DFT results

HISS gives O_i near the a-ZrO2/a-Al2O3 interface (4.3 Å past interface 1 into the amorphous ZrO2, for q = +2 bound to 1 O + 2 Zr, for q = -2 bound to 3 Zr) (remark: one site in one model; includes a wider rearrangement of the stack; the defect moves or rebonds away from this site; its depth differs with its charge; the same calculation in HSE06 missed its lab check) a thermodynamic charge-state transition energy (+2/0) measured from the valence band top of amorphous ZrO2 of 1.53 eV. HSE predicts that vacant O site near the boundary between non-crystalline ZrO2 and non-crystalline SiO2 (4.0 Å deep in the a-ZrO2 layer measured from interface 2, bonded to 3 Zr) (remark: one site in one model; this method missed its lab check) has a thermodynamic charge-state transition energy (+1/0) measured from the valence band top of amorphous ZrO2 of 3.52 eV, a CTL (+1/0) depth below the a-ZrO2 CBM of 1.55 eV, a thermodynamic charge-state transition energy (+1/0) measured from the valence band top of amorphous SiO2 of 4.05 eV and a CTL (+1/0) depth below the a-SiO2 CBM of 3.43 eV.